monoclinic AgAlSnS$_{4}$ (silver aluminum tin sulfide) [C2] | HSE06 | volumetric mass density: 3.734 g/cm³ | average nearest-neighbor distance: 2.307 Å | lattice parameter along the a axis: 8.014 Å | b-axis lattice constant: 10.65 Å | lattice constant c: 12.58 Å | β (conventional cell): 108.5 deg
cubic intermetallic Hf$_{3}$Ir [Pm$\bar{3}$n] | PBEsol | density of electronic states g(E) within roughly 0.2 eV on either side of the Fermi level: 1.137 states/eV per atom
tetragonal intermetallic NbRu$_{8}$ [I4/mmm] | mBEEF | density of electronic states g(E) within roughly 0.2 eV on either side of the Fermi level: 1.097 states/eV per atom
tetragonal BaTa$_{4}$O$_{6}$ (barium tantalum oxide) [P4/mmm] | PBEsol | mean atomic volume: 12.9 Å3/atom
trigonal Zr$_{3}$SSe$_{3}$Te$_{2}$ [P3m1], -2.4% biaxial strain parallel to (0001) | LDA | density of electronic states g(E) within roughly 0.2 eV on either side of the Fermi level: 0.269 states/eV per atom
tetragonal B$_{7}$NP$_{6}$ [I$\bar{4}$m2] | PBEsol | effective mass of electrons: 0.32 m0
tetragonal intermetallic CaNiGa$_{6}$ [P4/mmm] | LDA (VWN) | density of electronic states g(E) within roughly 0.2 eV on either side of the Fermi level: 0.285 states/eV per atom
YOs2Ge2 [I4/mmm] | r²SCAN | mean atomic volume: 17.7 Å3/atom
SnGeBi$_{4}$Se$_{8}$, sheet, biaxial in-plane strain ε = +2% | r2SCAN+D3(BJ) (remark: doubtful) | work function Φ: 5.82 eV
NpAlGa [P6/mmm], +2.4% biaxial strain in the (0001) plane | optB86b-vdW | total magnetic moment per atom: 1.19 Bohr magnetons per atom
BaBi2O4 [Cmcm] | MACE-MPA-0 (machine-learned potential) | mean atomic volume: 18.0 Å3/atom
SrCrO2 [P4/mmm], -1% biaxial strain in the (100) plane | PBEsol+DMFT | largest long-lived d-shell local moment in the paramagnetic state: 3.813 μ_B | largest instantaneous d-electron local moment: 3.888 μ_B
tetragonal K$_{2}$PbTa$_{2}$O$_{7}$ (potassium lead tantalum oxide) [I4/mmm] | HSE06 | volumetric mass density: 7.236 g/cm³ | average nearest-neighbor distance: 2.150 Å | lattice parameter along the a axis: 3.987 Å | lattice constant c: 21.93 Å | mean Pb-site bond distance (CN = 12): 2.803 Å
tetragonal BaAgCuSb$_{2}$ (barium silver copper antimonide) [P4/nmm] | LDA | mean atomic volume: 23.8 Å3/atom
tetragonal Ba$_{8}$LaYN$_{10}$ (barium lanthanum yttrium nitride) [P4] | r²SCAN | density of electronic states g(E) within roughly 0.4 eV on either side of the Fermi level: 0.980 states/eV per atom
CdH12TeO9 [R3], on the lattice of MgH12TeO9 | MACE-MPA-0 (machine-learned potential) | Hill-averaged shear modulus G$_{H}$: 14.21 GPa | aggregate Young's modulus Y (VRH): 38.36 GPa | elastic stiffness constant C$_{11}$: 81.97 GPa | elastic stiffness constant C$_{12}$: 45.59 GPa | elastic stiffness constant C$_{13}$: 20.88 GPa | elastic stiffness constant C$_{33}$: 58.41 GPa
rhombohedral BiAlO3 [R3c], +2% biaxial strain in the (10-10) plane | r²SCAN (remark: doubtful) | reciprocal of the direction-averaged inverse hole effective mass: 2.199 m0
monoclinic WSn$_{2}$S$_{6}$ (tungsten tin sulfide) [C2/m], -1% [010] uniaxial strain | r2SCAN+rVV10 | lattice parameter along the a axis: 16.12 Å | b-axis lattice constant: 3.491 Å | lattice constant c: 7.253 Å | volumetric mass density: 5.101 g/cm³ | average nearest-neighbor distance: 2.466 Å | d$_{min}$(W–first shell): 2.385 Å
cubic ZrAuF$_{6}$ (zirconium gold fluoride) [Fm$\bar{3}$m] | LDA (remark: doubtful: it includes the strain energy of another functional's geometry) | enthalpy of formation: -2.67 eV per atom
Co3NiGe4 [Pm] | r²SCAN | volumetric mass density: 8.429 g/cm³ | average nearest-neighbor distance: 2.322 Å | lattice parameter along the a axis: 5.277 Å | b-axis lattice constant: 3.261 Å | lattice constant c: 6.021 Å | β (conventional cell): 90.14 deg
Mn6ZnGe [P-6m2] | PBEsol | mean atomic volume: 11.2 Å3/atom
Sn9Si2C [P3m1] | r²SCAN | volumetric mass density: 5.388 g/cm³ | average nearest-neighbor distance: 2.576 Å | lattice parameter along the a axis: 4.320 Å | lattice constant c: 21.68 Å | mean distance between the Sn site and its first-shell neighbors: 2.703 Å
cubic intermetallic MgMnCoPt [P$\bar{4}$3m] | PBEsol | volumetric mass density: 10.46 g/cm³ | average nearest-neighbor distance: 2.517 Å | lattice parameter along the a axis: 5.960 Å
bunsenite (NiO), +1.6% (001) biaxial strain, out-of-plane dimension fixed | LDA (remark: not the ground state; doubtful) | energy relative to the unstrained structure: 7.550 meV per atom | average of the two in-plane principal stresses (tension taken as positive): 8.414 GPa